DFT results

According to HSE06 on r²SCAN geometries, an In atom (bonded to 5 O; 2.68 Å from the defect) at interstitial H (charge -1; as a hydroxyl; nearest metals Zn at 2.5 Å, Ga at 2.5 Å, In at 2.6 Å, In at 2.7 Å and Zn at 3.0 Å) in a-InGaZnO₄ (low density, 5.24 g/cc) (remark: such values missed their lab check, which had only other elements; a learned potential made the glass; metals trap two of the electrons, and in HSE06 such forms are almost never as stable as charge +1; includes a lasting rearrangement of the glass) has a ¹¹⁵In quadrupolar coupling constant C_Q of -304 MHz.